Computed values

Crystal  Space group  Functional  Result
V3OF11  P1  r²SCAN+U+rVV10  mean Bader basin volume V_Bader of V 6.6 Å3; mean Bader basin volume V_Bader of O 14.1 Å3; mean Bader basin volume V_Bader of F 13.6 Å3
Cu1 Li2 Sb1  F4̄3m, no. 216  r2SCAN  mean Bader basin volume V_Bader of Li 3.6 Å3; mean Bader basin volume V_Bader of Cu 18.7 Å3; mean Bader basin volume V_Bader of Sb 36.5 Å3
Bi1 In1 Nb6  Pm3̄, no. 200  r2SCAN  mean Bader basin volume V_Bader of Nb 17.8 Å3; mean Bader basin volume V_Bader of In 20.7 Å3; mean Bader basin volume V_Bader of Bi 24.1 Å3
Ce1 S6 Tm3  P2₁/m, no. 11  r2SCAN  mean Bader basin volume V_Bader of Ce 19.7 Å3; mean Bader basin volume V_Bader of Tm 14.4 Å3; mean Bader basin volume V_Bader of S 27.8 Å3
RbNdP4O12  C2/c  r2SCAN  mean Bader basin volume V_Bader of Rb 26.9 Å3; mean Bader basin volume V_Bader of Nd 15.9 Å3; mean Bader basin volume V_Bader of P 2.9 Å3; mean Bader basin volume V_Bader of O 16.4 Å3
Cl4 Eu1 Sr1  P4/mmm, no. 123  r²SCAN+rVV10  mean Bader basin volume V_Bader of Sr 18.5 Å3; mean Bader basin volume V_Bader of Eu 20.3 Å3; mean Bader basin volume V_Bader of Cl 31.0 Å3
CH4FMgNa3O7P2  P21/m  r²SCAN+rVV10  mean Bader basin volume V_Bader of F 14.7 Å3
Ca1 P3 Rh4  P4/mmm, no. 123  r2SCAN  mean Bader basin volume V_Bader of Ca 12.0 Å3; mean Bader basin volume V_Bader of Rh 16.0 Å3; mean Bader basin volume V_Bader of P 14.6 Å3
dicesium pentasulfide  P2₁2₁2₁, no. 19  r²SCAN+rVV10  mean Bader basin volume V_Bader of Cs 36.0 Å3; mean Bader basin volume V_Bader of S 29.2 Å3
Ba7SbS5  Cmcm  r²SCAN+rVV10  mean Bader basin volume V_Bader of Ba 30.2 Å3; mean Bader basin volume V_Bader of Sb 59.3 Å3; mean Bader basin volume V_Bader of S 37.6 Å3
C20H32Ag2N6O6P2  P-1  r²SCAN+rVV10  mean Bader basin volume V_Bader of Ag 22.9 Å3; mean Bader basin volume V_Bader of C 8.7 Å3; mean Bader basin volume V_Bader of P 13.5 Å3; mean Bader basin volume V_Bader of O 17.6 Å3; mean Bader basin volume V_Bader of N 10.0 Å3; mean Bader basin volume V_Bader of H 5.7 Å3
C₁₃H₉N₅O₂  P1̄, no. 2  r²SCAN+rVV10  mean Bader basin volume V_Bader of C 10.1 Å3; mean Bader basin volume V_Bader of H 5.9 Å3; mean Bader basin volume V_Bader of O 16.2 Å3; mean Bader basin volume V_Bader of N 11.7 Å3
Al1 In1 N2 Sc4  P6̄m2, no. 187  r2SCAN  mean Bader basin volume V_Bader of Sc 10.9 Å3; mean Bader basin volume V_Bader of In 30.9 Å3; mean Bader basin volume V_Bader of Al 28.9 Å3; mean Bader basin volume V_Bader of N 14.8 Å3
Cu3Au7Al2  P-1  r2SCAN  mean Bader basin volume V_Bader of Cu 11.8 Å3; mean Bader basin volume V_Bader of Au 20.6 Å3; mean Bader basin volume V_Bader of Al 6.9 Å3
B4 Fr2 Ge1 O9  C2, no. 5  r2SCAN  mean Bader basin volume V_Bader of Fr 40.1 Å3; mean Bader basin volume V_Bader of Ge 7.7 Å3; mean Bader basin volume V_Bader of B 1.4 Å3; mean Bader basin volume V_Bader of O 15.9 Å3
Ag1 Au3 Ba6  P2₁/m, no. 11  r2SCAN  mean Bader basin volume V_Bader of Ba 37.0 Å3; mean Bader basin volume V_Bader of Ag 51.1 Å3; mean Bader basin volume V_Bader of Au 50.3 Å3
As4 Nb5  I4/m, no. 87  r2SCAN  mean Bader basin volume V_Bader of Nb 15.2 Å3; mean Bader basin volume V_Bader of As 23.5 Å3
Cr1 V3 W2  Cmmm, no. 65  r2SCAN  mean Bader basin volume V_Bader of V 10.6 Å3; mean Bader basin volume V_Bader of W 19.1 Å3; mean Bader basin volume V_Bader of Cr 13.6 Å3
Ca1 Pt4 Sn3 Sr2  P4̄m2, no. 115  r2SCAN  mean Bader basin volume V_Bader of Sr 19.8 Å3; mean Bader basin volume V_Bader of Ca 13.4 Å3; mean Bader basin volume V_Bader of Pt 29.4 Å3; mean Bader basin volume V_Bader of Sn 22.9 Å3
Au2 Ca1 Hf1  P4/mmm, no. 123  r2SCAN  mean Bader basin volume V_Bader of Ca 14.2 Å3; mean Bader basin volume V_Bader of Hf 13.7 Å3; mean Bader basin volume V_Bader of Au 29.3 Å3
Bi2 Sc3  P4/m, no. 83  r²SCAN+rVV10  mean Bader basin volume V_Bader of Sc 14.7 Å3; mean Bader basin volume V_Bader of Bi 42.3 Å3
Ba1 Ca1 Ga2 Zn2  P3̄m1, no. 164  r2SCAN  mean Bader basin volume V_Bader of Ba 30.3 Å3; mean Bader basin volume V_Bader of Ca 13.4 Å3; mean Bader basin volume V_Bader of Zn 23.3 Å3; mean Bader basin volume V_Bader of Ga 27.5 Å3
Mg2 Pt3 Sb3 V1  Cc, no. 9  r2SCAN  mean Bader basin volume V_Bader of Mg 5.9 Å3; mean Bader basin volume V_Bader of V 11.4 Å3; mean Bader basin volume V_Bader of Pt 27.2 Å3; mean Bader basin volume V_Bader of Sb 25.4 Å3
C₂₆H₂₉NO₆  P1, no. 1  r²SCAN+rVV10  mean Bader basin volume V_Bader of C 9.0 Å3; mean Bader basin volume V_Bader of H 5.9 Å3; mean Bader basin volume V_Bader of O 16.4 Å3; mean Bader basin volume V_Bader of N 8.3 Å3